Computed values

crystal & symmetry & system & method & remark & result \\
\hline
S at the Σ3 (112)[1-10] symmetric tilt grain boundary (coherent twin) in bcc Mo & - & substituting for Mo, 2.74 solute atoms per nm² & r²SCAN + Landauer transport & this method missed its lab check on pure metals' clean boundaries; may not be converged & segregation-induced change in GB specific resistance 0.245 fΩ m²; Sharvin-corrected specific resistance 0.905 fΩ m²; mean electron reflectance 52.0 %; G/A (Landauer) 0.5750 ×10¹⁵ S/m² \\
amorphous InGaZnO4 (cooled at 3 K/ps) & - & Zn atom (bonded to 4 O; 3.96 Å from the defect) at an O vacancy (charge +2; the missing O was bonded to 1 In, 1 Ga and 2 Zn; nearest metals Zn at 1.8 Å, Zn at 1.8 Å, Ga at 2.7 Å, In at 3.0 Å and Zn at 3.0 Å) & r²SCAN & such values missed their lab check; a learned potential made the glass; includes a lasting rearrangement of the glass & ⁶⁷Zn NMR quadrupolar coupling parameter C_Q 22.7 MHz; η (EFG) 0.57 \\
CCHCHCHC(a) → CCHCHCC(a) + H(a) on the Ru(10-15) facet & - & - & harmonic transition-state theory on rev-vdW-DF2 & this method missed its lab check on barriers & log10 of the forward rate constant in s⁻¹ at 200 °C 5.2; log10 of the forward rate constant in s⁻¹ at 300 °C 6.6; log10 of the forward rate constant in s⁻¹ at 400 °C 7.6; log10 of the site-normalized backward rate constant in s⁻¹ at unit coverages, 300 °C 6.7 \\
pristine (-111) facet of m-HfO2 & - & Si atom (bonded to 4 Cl, and to O of the surface) of intact adsorbed SiCl4, adsorbed at an areal density of 0.76/nm² & HSE06 ΔSCF on r²SCAN+rVV10 geometries & its lab check passed, but had no case like this; at best metastable, as a reacted form is lower & Si 2p3/2 BE (vs. E_vac of the adsorbate-free surface, one-point calibration to experiment) 108.46 eV \\
α-cristobalite SiO2(101) with 4.9 Q3 silanols (single Si-OH) per nm² & - & reaction O-MoCl4* + GeH4 → O-MoHCl3* + GeH3Cl (ligand swap with a co-reactant; following O-H* + MoCl5 → O-MoCl4* + HCl; the grafted Mo is bonded to one O of the surface), 1.63 nm² supercell & HSE06-D3(BJ)//r²SCAN+rVV10 & not checked against measurements & adsorption energy prior to reaction, negative for binding -0.19 eV; reaction energy after desorption of the gaseous product, relative to the separated reactants 0.24 eV; reaction energy ΔE, separated reactants → adsorbed products (before desorption) -0.37 eV; desorption energy of the gaseous product 0.61 eV \\
the gas-phase reaction GaH3(C2H4) → GaH3 + C2H4 & - & - & a collision-limit estimate on ωB97M(2)//PBE0-D3(BJ) & not checked against measurements; a ligand is only loosely held; at the collision or kT/h limit & log10 of the upper limit to the high-pressure-limit rate constant (s⁻¹) at 400 °C 13.1 \\
an antiparallel bilayer of SnS2 in AbC CbA stacking & - & sites lettered from the bottom, anions in capitals & optB86b-vdW & not checked against measurements; sensitive to the choice of valence shells & energy measured from that of the AbC AcB stacking sequence 82.91 meV per unit cell; interlayer distance between facing atomic planes 3.695 Å \\
gas-phase ion-pair formation e⁻ + AlMeCl → AlCl⁺ + CH3⁻ + e⁻ & - & - & PBE0-D3(BJ)//ωB97X-D3(BJ) & not checked against measurements & E_th (thermochemical, 0 K) 10.77 eV \\
Si(111) with a full top-site H termination (one H per top Si atom) after adsorbing 0.9 HF per nm² & - & reaction HF(g) → HF(surface, split or whole), 1.15 nm² supercell & HSE06//r²SCAN+rVV10 & r2SCAN+rVV10 missed its lab check on metals; a rebuilt layer, which a real surface needn't reach & mean energy change of the reaction on going from zero to this coverage -0.25 eV \\
gaseous TiBr4 & - & 10 Pa partial pressure, N2 buffer gas at 100 Pa & ωB97M-V//PBE0-D3(BJ) & not checked against measurements & log10 of the equilibrium share of formula units existing as monomer at 100 °C 0.0; log10 of the equilibrium share of formula units existing as monomer at 200 °C 0.0; log10 of the equilibrium share of formula units existing as monomer at 300 °C 0.0; log10 of the equilibrium share of formula units existing as monomer at 400 °C 0.0 \\
wurtzite AlN & P63mc & P on N's site, charge +3, spin 1/2, about C1 symmetry, nucleus: N with 4 Al at 1.83 to 1.91 Å, 3.19 Å from the atom with the most spin, mean of 2 alike & HSE06 & a lower, rearranged state exists & a_iso(¹⁴N) 8.35 MHz; ¹⁴N anisotropic hyperfine constant b (A∥ = a + 2b) 4.00 MHz; ¹⁴N quadrupole coupling constant e²qQ/h 0.41 MHz; quadrupole asymmetry parameter 0.51; spin density integrated over the atom's Voronoi cell 0.075 electrons; s-orbital spin population in the atom's PAW sphere 0.004 electrons \\
bare TiN(100) & - & full inhibitor layer of bis(dimethylamino)dimethylsilane (bound by SiMe2(NMe2)2 → SiC4H12N* + C2H6N*), 1.78 nm² cell, 1.1 molecules per nm² & optB88-vdW//r²SCAN+rVV10 & r2SCAN+rVV10 missed its lab check on layers' densities and losses & mean reaction energy, ΔE_rxn, per molecule -1.48 eV; reaction energy of putting back the most weakly held molecule -1.55 eV \\
Ni + La system (two neutral atoms in free space) & - & lab energies for La on stationary Ni, classical scattering off the repulsive wall of the lowest electronic state found & scalar-relativistic r²SCAN & not checked against measurements & S_n(E = 337 eV) 569 eV Å²; S_n(E = 1010 eV) 1130 eV Å²; S_n(E = 3367 eV) 2180 eV Å²; S_n(E = 10100 eV) 3500 eV Å² \\
gas-phase dissociative ionization e⁻ + TeCl(NHMe) → TeCl + NHMe⁺ (rearranged) + 2 e⁻ & - & - & r²SCAN-D4//ωB97X-D3(BJ) & not checked against measurements & E_th (thermochemical, 0 K) 8.22 eV \\
β-Si3N4(0001) with 6.0 NH2 and 6.0 NH per nm² & - & band of the antisymmetric deformation of CH3 bonded to C (2 modes per cell) at the reacting site after the step N-H* + Si(nPr)Cl3 → N-Si(nPr)Cl2* + HCl, 1.5 nm² cell & rev-vdW-DF2 & such values missed their lab check in r2SCAN+rVV10; the product may have lower forms & intensity-weighted mean harmonic frequency 1441 cm^-1 \\
free-standing (001) slab of polar orthorhombic (Pca21) ZrO2 with 4 cation layers & - & polarization along c, 1 OH⁻ adsorbed on the positive surface and 1 H⁺ on the negative surface per 27 Å² cell & one-shot HSE06 on r²SCAN+rVV10 orbitals and geometries & not checked against measurements; sensitive to the arrangement of H; the k-mesh can miss a band edge & ionisation energy of the positively polarised face 7.15 eV; ionization energy (IE) at the face with negative polarization charge 7.21 eV; EA of the positively polarized surface 2.30 eV; EA (negative polar face) 2.36 eV; calculated band gap (counting any surface states) 4.8 eV \\
wurtzite Al0.67Sc0.33N doped with 2.08% Lu on the cation sites & - & zero stress, one Al31Sc16LuN48 special quasirandom structure (SQS) & LDA & the same calculation in r2SCAN+rVV10 missed its lab check & electromechanical coupling coefficient k_t² 27.4 % \\
SiHOC(CF3)(CHC(CF3)(O)) on Cu(111) & - & - & RPBE//rev-vdW-DF2 & the same calculation in rev-vdW-DF2 missed its lab check & formation energy referenced to gas-phase H2O, CH4, SiH4, HF and H2 12.67 eV \\
pristine W(110) & - & inhibitor layer of (dimethylamino)trimethylsilane (bound by SiMe3(NMe2) → SiC5H14N* + ½ H2), surface cell area 1.48 nm² & rev-vdW-DF2//r²SCAN+rVV10 & r2SCAN+rVV10 missed its lab check on layers' densities and losses & saturation coverage, until sites run out or further molecules gain over 1.2 eV less than the first 2.0 molecules per nm² \\
GeS2 glass & - & one H2 molecule & r²SCAN+rVV10 & not checked against measurements; a learned potential made the glass; in some cells the top is approximate, as no saddle converged, or one of the path's saddles is unconfirmed, so the barrier may be too low & activation energy for permeation, from the gas phase to the top of the easiest path through the glass (median of 5 cells) 0.20 eV; activation energy for permeation with ZPE correction (peak of the most favourable route through the glass, measured from the free gas, median across 5 cells) 0.28 eV; overall diffusion barrier along the optimal minimum-energy path (MEP) through the glass, referenced to the lowest-energy site (5-cell median) 0.30 eV; migration energy E_m including zero-point energy (highest point of the easiest path across the glass, relative to the most stable site, 5-cell median) 0.32 eV \\
gaseous MoOCl(OtBu)⁻ & - & anion of: (tert-butoxo)chlorooxomolybdenum & ωB97M-V//ωB97X-D3(BJ) & - & lowest-energy spin multiplicity 2 \\
rhombohedral YOF & R-3m & P on O's site, with the pure elements as reservoirs & rev-vdW-DF2 with HSE06 band edges & not checked against measurements & formation energy with the Fermi level at midgap 8.70 eV; stable charge state q at midgap E_F -1 e \\
Ba + Re system (two neutral atoms in free space) & - & lowest-lying state found, measured from the free-atom dissociation limit & scalar-relativistic MP2 & not checked against measurements; lacks spin-orbit coupling, which matters here; far from CCSD(T), as second order isn't enough & potential energy of interaction with the atoms 1.8 Å apart 6.567 eV \\
gaseous NbH2 & - & name: niobium dihydride & ωB97M-V//ωB97X-D3(BJ) & not a one-electron transition, so may not be a spectrum's first strong band & E(cation, rearranged minimum) − E(cation, neutral geometry) -0.62 eV \\
rupture of the Ge–H bond of the Ge model cluster Ge(GeH3)2(OH)–H by HF(aq) & - & 3 extra explicit H2O, [etchant] = 1 M, direct route, no adduct & ωB97M-V/C-PCM//B3LYP-D4 & this method missed its lab check; ωB97M-V's barriers for Ge and SiGe are far above those from measured etch rates & activation free energy at 25 °C (largest rise from the reactants or any earlier minimum) 129.0 kJ mol⁻¹; log10 of the Eyring rate constant per bond (s⁻¹) at 25 °C and 1 M etchant -9.8 \\
gas-phase dissociative ionization e⁻ + V(iPr)Cl3 → VCl3 + iPr⁺ + 2 e⁻ & - & - & PBE0-D3(BJ)//ωB97X-D3(BJ) & not checked against measurements & E_th (thermochemical, 0 K) 8.95 eV \\
free-standing (101) slab of polar orthorhombic (Pca21) Hf0.5Zr0.5O2 with 8 cation layers & - & polar c axis, alternating Hf and Zr planes, 1×2 supercell, 3 F⁻ adsorbed on the positive surface and 3 O replaced by F on the negative surface per 74 Å² cell & r²SCAN+rVV10 & not checked against measurements & separation of cation layers 1 and 2 (layer 1 at the face with positive polarization charge) 1.632 Å; separation of cation layers 2 and 3 (layer 1 at the face with positive polarization charge) 1.884 Å; separation of cation layers 3 and 4 (layer 1 at the face with positive polarization charge) 1.744 Å; separation of cation layers 4 and 5 (layer 1 at the face with positive polarization charge) 1.850 Å; separation of cation layers 5 and 6 (layer 1 at the face with positive polarization charge) 1.753 Å; separation of cation layers 6 and 7 (layer 1 at the face with positive polarization charge) 1.891 Å \\
gaseous BiI⁺ & - & cation of: bismuth monoiodide & ωB97M-V//ωB97X-D3(BJ) & - & lowest-energy spin multiplicity 2 \\
A-lanthana & - & Va(La)-Al(La) complex, energetically preferred configuration in each charge state & r²SCAN & not checked against measurements & lowest of the three principal elastic dipole components, charge -3, Fermi level pinned to the VBM (positive = lattice dilation) -7.9 eV; middle eigenvalue of the elastic dipole tensor, charge state -3, E_F at the valence band maximum (positive for lattice expansion) -2.4 eV; highest elastic dipole principal value for the defect with charge -3, Fermi level at the top of the valence band (expansion positive) -0.2 eV \\
a-InGaZnO (In:Ga:Zn = 1:3:2) & - & O atom (bonded to 2 In, 1 Ga and 1 Zn; to 1 In, 1 Ga and 1 Zn without the defect; 2.75 Å from the defect) at an O vacancy (charge 0; the missing O was bonded to 2 In and 1 Ga; nearest metals Ga at 1.6 Å, In at 1.7 Å, In at 2.2 Å, Zn at 2.7 Å and Ga at 2.7 Å) & r²SCAN & such values missed their lab check; a learned potential made the glass & electric quadrupole coupling constant C_Q of the O-17 nucleus -1.42 MHz; η (EFG) 0.80 \\
4H-SiC & P63mc & interstitial C next to interstitial H, 4H polytype, charge +1, Cs symmetry, local vibrational mode: the 3rd highest of 6, a bend or wag of H across its bond to C & r²SCAN & - & ω_harm 1465 cm^-1; ω_harm (¹²C → ¹³C at the defect's C) 1457 cm^-1; harmonic frequency with one ¹²C atom 1.34 Å from the defect's C replaced by ¹³C 1462 cm^-1 \\
bare (110) face of RuAl & - & surface Al atom (bonded to 6 Ru and 3 Al, and to Cl of the adsorbate; level with the adsorbate-free surface's top heavy atom) beside reacted SiCl4 (split into Cl2Si (on Ru) and 2 × Cl (on Al and Ru)), adsorbed at an areal density of 1.00/nm² & RPBE ΔSCF on r²SCAN+rVV10 geometries & its lab check passed, but had no case like this; its calibration, in a metal, may not carry over; other products may be lower & Al 2p3/2 core-electron binding energy (CEBE) from E_F on a scale anchored to one measured line 72.42 eV \\